ferroelectric orthorhombic HfO2, point defect Mg_Hf, total spin moment of 1 μB in the -1 charge state and 0 μB in the -2 charge state
functional: HSE06
remark: one charge is never the lowest (negative U); such values missed their lab check
effective vibrational energy ħΩ of the charge -1 state along the -1/-2 configuration coordinate: 29 meV
reorganization energy in charge state -2, from the optimized geometry of charge state -1: 1.42 eV
Huang–Rhys factor S for relaxation in charge state -2 from the geometry of charge state -1: 37
effective vibrational energy ħΩ of the charge -2 state along the -1/-2 configuration coordinate: 34 meV
PL FWHM (0 K, electron capture, initial charge -1): 0.57 eV